First-principles data

Zn at the Σ5 (001) twist boundary in face-centred cubic Ir (one solute atom per 0.74 nm²) was studied in DFT-r2SCAN (remark: not checked against measurements), where its E(solute at its as-cleaved free-surface site) − E(solute on a substitutional site in bulk Ir) equals -0.83 eV.